{"compound": "the reactant complex of the gas-phase insertion MoCl5 + SiHCl → Mo(SiHCl2)Cl4", "system": "doublet", "method": "ωB97X-D3(BJ)", "ΔS with respect to the free reactants at 298 K and 1 bar [J/(mol K)]": -171.6, "d(Mo–H) of the additional bond between the reactants [angstrom]": 1.77, "Mo-H MBO (additional reactant–reactant bond)": 0.57, "Hirshfeld charge of the first reactant fragment [e]": -0.01, "net unpaired spin population on the atoms from the first reactant": 1.04}
{"compound": "regular Hf atom (as a self-trapping site) near the interface of amorphous HfO2 on amorphous InGaZn4O7", "system": "0.6 Å into the amorphous HfO2 from interface 1, at a site bonded to 5 O, Fermi level at the VBM of amorphous InGaZn4O7", "method": "HSE06 hybrid DFT", "remark": "one site in one model; not checked against measurements", "energy to form charge state 0 from the neutral as-built site [eV]": 0.00}
{"compound": "indium gallium zinc oxide", "space_group": "P2/m", "system": "pair made of a Ga vacancy and antisite Zn on the Ga sublattice, with its cations ordered, net spin 1 μB at charge -1 and 0 μB at charge -2", "method": "HISS + one-dimensional multiphonon theory with HSE06 coupling", "remark": "one charge is never the lowest (negative U); the spin is unsure; the pair isn't bound at some charges; from an extrapolated curve; other routes probably dominate; such values missed their lab check badly, and real capture can be far faster", "hole trapping cross-section at 300 K, direct multiphonon mechanism, trap charge -2 before capture [cm²]": 3.8e-16}
{"compound": "HfF4(100)", "system": "reaction Hf(OH)3* + F* + H2O(g) → Hf(OH)4* + HF(g) at a top Hf atom (originally bonded to 6 F), 1.52 nm² cell", "method": "RPBE//r²SCAN+rVV10", "remark": "not checked against measurements", "energy of reaction for ligand uptake [eV]": 0.55}
{"compound": "single Pd atom adsorbed at a close-packed step of Nb(110)", "method": "transition-state theory on RPBE with PBEsol's prefactor", "remark": "the same calculation in r2SCAN+rVV10 missed its lab check on barriers; the slab's magnetism may be an artefact", "rate constant k(25 °C) per path for terrace hops [s⁻¹]": 170000, "rate constant k(100 °C) per path for terrace hops [s⁻¹]": 4.3e+06, "rate constant k(250 °C) per path for terrace hops [s⁻¹]": 1.7e+08, "rate constant k(400 °C) per path for terrace hops [s⁻¹]": 1.3e+09}
{"compound": "intermediate of the gas-phase ligand exchange PtF6 + SiH3N(CH3)2 → Pt(N(CH3)2)F5 + SiH3F", "system": "triplet, whose only reacting bonds are the old Pt-F and the new Si-F", "method": "ωB97X-D3(BJ)", "r_Si–F (bond formed during the reaction) [angstrom]": 1.69, "Si-F MBO (bond formed on reaction)": 0.78}
{"compound": "reactant-side complex (gas-phase ligand exchange, TaH3Cl2 + BH3 → TaH4Cl + BH2Cl)", "system": "singlet", "method": "PBE0-D3(BJ)//ωB97X-D3(BJ)", "remark": "not checked against measurements", "H(298 K) − ΣH(free reactants, 298 K) [kJ/mol]": -215.0}
{"compound": "H-terminated GaN(0001)-(2×2) with N adatoms", "system": "reaction SiH2Cl2(g) + H* → SiH2Cl* + HCl(g) (exchange with a surface group; the molecule's Cl atom bonds to the surface group's H atom, and the rest of the molecule stays on the surface) at a surface N adatom, 1.05 nm² cell", "method": "rev-vdW-DF2//r²SCAN+rVV10", "remark": "not checked against measurements; a higher saddle may lie on the way; the saddle covers only a later part of the step; the saddle covers only part of the step; the saddle may be that of another motion", "E_a,rev (from adsorbed products) [eV]": 0.03}
{"compound": "wurtzite aluminium nitride", "system": "pair made of a N vacancy and a Sc dopant on an Al site, charge +3", "method": "r2SCAN meta-GGA", "remark": "such values missed their lab check", "N 1s binding energy shift relative to defect-free bulk in the initial-state approximation (single atom 5.1 Å from the defect centre) [eV]": 2.00}
{"compound": "C substituting for O near the a-HfO2/a-InGaZnO4 interface", "system": "3.1 Å into the amorphous InGaZnO4 from interface 1", "method": "r2SCAN meta-GGA", "remark": "one site in one model; one charge is only metastable; the glass itself may hold the carrier; includes a wider rearrangement of the stack; an unsure charge correction; its depth differs with its charge; the same calculation in HSE06 missed its lab check", "trap energy E_T − E_V for the +6/+4 transition, with respect to the a-InGaZnO4 valence band [eV]": 2.43, "trap energy E_T − E_V for the +6/+2 transition, with respect to the a-InGaZnO4 valence band [eV]": 2.17}
{"compound": "glassy La2Hf2O7", "system": "reaction Hf-O + H2 → Hf-H + H-O of one molecule with one Hf-O bond, at one 1.98 Å bond picked for a low transition state, with the attacked Hf bonded to 6 O, and the leaving O to 1 Hf and 2 La at angles of 106° and 128° to the bond", "method": "PBE0-D3(BJ) on r²SCAN+rVV10 geometries", "remark": "barely checked against measurements; a learned potential made the glass; other bonds change too; probably about 0.2 eV too low, to judge by coupled cluster on molecules; the search is unsure in glasses with a metal; the attacked bond doesn't fully break", "activation energy relative to the molecule's lowest-energy state next to the bond [eV]": 0.55}
{"compound": "P42/mnm phase of SnO2 in which phosphorus substitutes for 2.08% of the tin atoms (5.7×10²⁰ dopants per cm³)", "system": "periodic array of neutral dopants, at the undoped r2SCAN lattice, no spin-orbit coupling", "method": "r2SCAN meta-GGA", "remark": "the same calculation in HSE06 missed its lab check", "computed ΔE_g (undoped host, same electron density, jellium background) [eV]": -0.003, "optical band gap widening (undoped host, same electron concentration, jellium background) [eV]": 1.026, "optical mass m_opt with the donors replaced by host atoms and jellium at the same free-electron count [mₑ]": 0.344, "unscreened free-carrier plasma energy of the undoped crystal with as many electrons and a uniform neutralising background [eV]": 1.52}
{"compound": "short-circuited CoSi2/o-Hf0.5Zr0.5O2/CoSi2 heterostructure (polar Pca2_1 phase, Si-terminated electrodes, all layers (001)-oriented)", "system": "8 cation planes thick, ordered alloy, fluorite-type CoSi2 strained to fit the film, abrupt single-domain model, polarization counted from cubic fluorite, with 1/2 O removed and 1/2 N added for each outermost cation at its top interface, polarized toward the top interface", "method": "LDA on r²SCAN+rVV10 geometries", "remark": "the same calculation in HSE06 missed its lab check; the electrode is strained by up to 5.1%", "conduction-band offset from the electrode Fermi level (P away from the interface) [eV]": 1.26, "electron SBH at the interface on the head side of the polarization vector [eV]": 1.70, "hole barrier height for polarization directed away from the interface [eV]": 2.71, "hole barrier height for polarization directed toward the interface [eV]": 2.26}
{"compound": "diamond-cubic Ge", "space_group": "Fd-3m", "system": "Cu on Ge's site, at the measured lattice, charge -2, spin 1/2, about Cs symmetry, nucleus: Ge with 4 Ge at 2.45 to 2.46 Å, 4.1 Å from the atom with the most spin, mean of 2 alike", "method": "HSE06 hybrid DFT", "remark": "probably depends on the cell's size; sensitive to the k-mesh; the isotropic part lacks core polarization", "smallest-magnitude principal value of the ⁷³Ge hyperfine tensor [MHz]": -4.84, "⁷³Ge hyperfine principal value A_2 (ordered by magnitude) [MHz]": -5.04, "germanium-73 hyperfine interaction along the principal axis of strongest coupling [MHz]": -10.7}
{"compound": "polar orthorhombic (Pca21) HfO2 with Ca on 3.12% of the cation sites, compensating vacancies on 1.56% of the O sites and uncompensated vacancies on 3.12% of the O sites", "system": "stress-free, one quasi-random Hf31CaO61 cell", "method": "r²SCAN+rVV10", "remark": "not checked against measurements", "average clamped static dielectric constant": 21.2, "mean high-frequency relative permittivity": 5.02, "long-axis (a) static dielectric constant, strain-clamped": 18.9, "strain-clamped static dielectric constant ε_bb": 22.3, "low-frequency dielectric constant along [001], the polar axis, at constant strain": 22.2}
{"compound": "bilayer CaI2 at 0° twist with the stacking sequence AbC AbC", "system": "sites lettered from the bottom, anions in capitals", "method": "DFT-LDA", "remark": "not checked against measurements", "distance from the top atomic plane of the lower layer to the bottom atomic plane of the upper layer [angstrom]": 3.249, "interlayer shear phonon frequency with the layers treated as rigid [cm^-1]": 14.2, "layer-breathing phonon frequency with the layers treated as rigid [cm^-1]": 26.9}
{"compound": "a Si vacancy near the interface of pseudomorphic Si on Si0.75Ge0.25(001)", "system": "2.1 Å into the Si0.75Ge0.25 from interface 1, at a site bonded to 4 Si, Fermi level at the VBM of Si0.75Ge0.25, against Si", "method": "r2SCAN meta-GGA", "remark": "one site in one model; not checked against measurements", "defect formation energy E_f for q = -2 [eV]": 4.77}
{"compound": "MoCl4/MoSi2(110) (tetragonal phase, Mo/Si-terminated)", "method": "rev-vdW-DF2", "zero-point energy change on adsorption (ΔZPE) [eV]": 0.03, "net Bader charge of the adsorbate [e]": -1.24, "Δφ on adsorption at 1.25 nm² per adsorbate [eV]": 0.47, "top harmonic vibrational frequency of the adsorbed species [cm^-1]": 316}
{"compound": "amorphous InGaZnO_x (In/Ga/Zn molar ratio 4/1/1)", "system": "O atom (bonded to 3 In and 1 Zn at 1.99 to 2.17 Å), defect-free, quenched sample 5", "method": "r2SCAN meta-GGA", "remark": "such values missed their lab check; a learned potential made the glass", "¹⁷O quadrupole coupling constant (C_Q) [MHz]": -1.38, "asymmetry parameter η of the electric field gradient tensor": 0.57}
{"compound": "monoclinic gallia", "system": "pair made of a Zn dopant on a Ga site and a Si dopant on a Ga site, charge +1, spin 1/2, on the Ga site with 4 O at a mean 1.84 Å and the Ga site with 4 O at a mean 1.84 Å, about C1 symmetry, nucleus: Ga with 4 O at 1.81 to 1.91 Å, 1.91 Å from the atom with the most spin", "method": "DD-PBE0 on HSE06 geometries", "remark": "the isotropic part lacks core polarization", "Fermi contact term for ⁶⁹Ga [MHz]": -66.8, "dipolar hyperfine coupling T(⁶⁹Ga) (A∥ = A_iso + 2T) [MHz]": -0.99}
{"compound": "bixbyite In2O3", "space_group": "Ia-3", "system": "Mg on In's site next to N on O's site, charge +1, spin 1/2, on the In site with 6 O at a mean 2.19 Å, about C1 symmetry, nucleus: O with 1 N at 1.37 Å and 1 Mg at 2.12 Å, 1.37 Å from the atom with the most spin", "method": "PBEsol on HSE06 geometries", "isotropic part of the ¹⁷O hyperfine tensor [MHz]": -11.8, "A_dip(¹⁷O) (A∥ = A_iso + 2A_dip) [MHz]": -41.6, "¹⁷O quadrupole coupling constant [MHz]": -10.4, "spin density integrated over the atom's Voronoi cell [electrons]": 0.247}
{"compound": "hafnium zirconate", "space_group": "Pc", "system": "pair made of a N dopant on an O site and a Ga dopant on a Hf site, polar orthorhombic phase, Hf and Zr in alternate (001) planes, charge -1, spin 1/2, on the O site with 2 Hf and 1 Zr at a mean 2.11 Å, about C1 symmetry, nucleus: Zr with 6 O at 2.02 to 2.31 Å and 1 N at 2.25 Å, 2.25 Å from the atom with the most spin", "method": "PBEsol on HSE06 geometries", "remark": "this charge is never the stable one; the isotropic part is numerically unsure by about 3 MHz; the isotropic part lacks core polarization", "isotropic ⁹¹Zr HFCC [MHz]": 7.41}
{"compound": "single W adatom at a type-A step edge (square microfacet) of Rh(111)", "method": "r²SCAN+rVV10", "remark": "this method missed its lab check on barriers; the adatom is metastable, as it's lower once it enters or rearranges the surface; the slab's magnetism may be an artefact", "hopping activation energy on the upper side of the step, on the terrace [eV]": 0.433, "ledge diffusion barrier, hopping at the foot of the step [eV]": 0.899, "step-descent barrier by hopping, from the upper step edge [eV]": 1.317, "E_ES (hopping), descent saddle relative to terrace saddle [eV]": 1.039, "interlayer diffusion barrier by the exchange (push-out) mechanism, from the upper step edge [eV]": 0.196, "additional step-edge barrier for exchange descent, taken as descent saddle energy minus terrace saddle energy [eV]": -0.082}
{"compound": "zinc-blende GaAs", "space_group": "F-43m", "system": "Ga on As's site, net spin 3 μB at charge +1 and 2 μB at charge 0", "method": "HSE06 hybrid DFT", "remark": "the spin is unsure", "ΔQ (+1/0) [amu^½ Å]": 2.59, "maximum atomic displacement between charge states +1 and 0 [angstrom]": 0.11}